(NH2 + H)/GaN(10-10) (1 NH2 per top Ga site, 1 H per top N site), etch step *Ga + *NH2 + HF(g) + NH3(g) → *Ga-F + NH3(g) + NH3(g) (HF turning NH2 into NH3, with NH3 as the proton's relay), A_cell = 0.99 nm² / r²SCAN+rVV10 / zero-point correction ΔE_ZPE to the adsorption energy of the co-adsorbed reactant pair 0.15 eV / vibrational zero-point energy of the separated products relative to that of the separated reactants 0.02 eV